Compound, Space group, System, Functional, Remark, Result
Li5Sr3Si4, P-6, -, r²SCAN+rVV10, the magnetic order is undecided, total magnetic moment per atom 0.01 μ_B/atom
Pb6ZrTe8, Fm-3m, -, HSE06 hybrid DFT, -, computed electronic band gap 1.44 eV
Nb3W, Cmmm, -, r2SCAN meta-GGA, -, V/N 17.4 Å^3/atom
GaHfTe, P4/nmm, -, r²SCAN+D4, -, V/N 21.2 Å^3/atom
LiMgAu2Sn2, P-4m2, -, GGA-PBEsol, -, total magnetic moment per atom 0.00 μ_B/atom
Ag3CdGa2, P-62m, -, r2SCAN meta-GGA, -, mass per unit volume 9.05 g/cc; formation energy with respect to competing phases 48 meV atom⁻¹; cohesive energy 2.55 eV per atom; density of states at the Fermi level 0.25 per eV per atom
SrLaRh2O6, Pmn21, (211) facet, r2SCAN meta-GGA, -, E_surf 1.43 J m-2
Ba6NiHf5O18, R-3m, "(10-14) facet, spin-restricted", r²SCAN+rVV10, -, valence band maximum below the vacuum level 4.49 eV
HgCdIn4Se8, F-43m, (100) facet, r2SCAN meta-GGA, -, E_surf 0.33 J m-2
Cs4B6Sb11, C2/m, -, HSE06 hybrid DFT, -, total magnetic moment per atom 0.00 μ_B/atom
Ni2(SeO3)F2, Pnma, -, r²SCAN+U, -, total magnetic moment per atom 0.00 μ_B/atom
LuCuO3, Ama2, -, r²SCAN+U, -, ΔHf -2.27 eV per atom